* otherwise passivated Si(110):H surface, reaction Si2H5* + H* → SiH2* + SiH4(g) (elimination from an adsorbed fragment; the group's SiH3 leaves with the other site's H, and its Si atom bonds to that site) at two bonded surface atoms (Si-Si2H5 and Si-H), A_cell = 1.25 nm²: transition-state theory on HSE06-D3(BJ)//r²SCAN+rVV10 with a CCSD(T) cluster correction (remark: not checked against measurements; a lower path may exist) log₁₀[k(400 °C)/s⁻¹] for the barrier-crossing step -9.8, log₁₀[k(600 °C)/s⁻¹] for the barrier-crossing step -4.5, log₁₀[k(800 °C)/s⁻¹] for the barrier-crossing step -1.2, log₁₀[k(1000 °C)/s⁻¹] for the barrier-crossing step 1.0